Calculated properties

When Ba on the In site in ZnInGaO4 (space group R3m) is calculated with HSE06, the minimum Ba–O interatomic distance in charge state +1 is 2.45 angstrom and the Ba displacement from the ideal lattice site, charge state +1 is 0.48 angstrom.